Calculated properties

Mn4RhCo3 [I4/mmm], neutral Co vacancy (site 1 of 2), 32-atom cell
functional: PBEsol
DOS within ~0.4 eV of EF: 0.903 states/eV per atom
spin polarization P close to the Fermi level: 57.89 %
total spin magnetic moment of the cell: 64.38 Bohr magnetons
largest local spin magnetic moment μ_spin: 2.967 Bohr magnetons

Li10N3Br [P-6m2], neutral Li vacancy (12-fold site), 28-atom cell
functional: PBEsol
total spin magnetic moment of the cell: 1 Bohr magnetons
largest local spin magnetic moment μ_spin: 0.355 Bohr magnetons

SnGeSi2Se8 [C2], V_Sn⁰, 48-atom cell
functional: optB88-vdW
remark: doubtful
theoretical widest band gap in the vicinity of the Fermi level: 1.041 eV

Zr4GaPN2(11-20) slab [P-6m2], 8.3 Å film
functional: r2SCAN
vacuum work function: 3.08 eV

CsO3Br(11-20) slab [R3m], 6.4 Å film
functional: r²SCAN+D4
ionisation energy: 6.73 eV

FeCoPt6 [Fm-3m]
functional: GAM
DOS within ~0.4 eV of EF: 1.169 states/eV per atom
spin polarization P close to the Fermi level: -52.52 %
largest local spin magnetic moment μ_spin: 3.392 Bohr magnetons

Cr3CN [Cmcm], P_N, 1 in 6
functional: r2SCAN
DOS within ~0.4 eV of EF: 0.837 states/eV per atom

SrLaRh2N2 [P-4m2], P_N, 1 in 8
functional: mBEEF
remark: doubtful: it includes the strain energy of another functional's geometry
substitution energy: 1.07 eV

D019 Mn3Ge, Co_Ge, 1 in 6
functional: r2SCAN
remark: doubtful
total spin magnetic moment of the cell: 60.86 Bohr magnetons

Ag5Al2 [P-1]
functional: r2SCAN
DOS within ~0.4 eV of EF: 0.264 states/eV per atom

LaBi3 [I4/mmm]
functional: r2SCAN
cell length a: 4.722 Å
cell length c: 11.40 Å
density ρ: 10.01 g cm⁻³
mean distance to the closest neighbouring atom: 3.339 Å
shortest interatomic distance: 3.339 Å

Pd2In(010) slab [Pnma], 4.2 Å film
functional: PBEsol
remark: doubtful: the cells may differ in a second way, such as a distortion that only some of them made, so their differences needn't come from the stated change
DOS within ~0.2 eV of EF: 0.524 states/eV per atom

CaCoS2O8 [C2/m]
functional: r2SCAN
cell length a: 7.988 Å
lattice constant b: 5.238 Å
cell length c: 7.071 Å

AuInBi(11-20) slab [P3m1], 7.0 Å film
functional: PBEsol
surface energy σ: 0.60 J/m^2

Hf3TiAl8 [R3m], Sc substituting for Ti, 1 in 4
functional: HSE06
DOS within ~0.4 eV of EF: 0.273 states/eV per atom

La3In2Ga(10-10) slab [P-3m1], 4.7 Å film
functional: r2SCAN
mean distance to the closest neighbouring atom: 3.238 Å
z_max − z_min of the slab's atomic positions: 3.123 Å
shortest interatomic distance: 3.210 Å